DFT results

In2GaAl2N5 (I-4m2) | PBEsol | theoretical Eg: 0.97 eV